Computed values

* hexagonal YAl3 (space group P6_3/mmc): r2SCAN + defect scattering theory (remark: not checked against measurements; this defect holds the excess only below a site fraction of about 9e-10 at 400 °C) residual resistivity per at.% excess Y in the dilute limit, with Al vacancies as the compensating defect 153 micro-ohm cm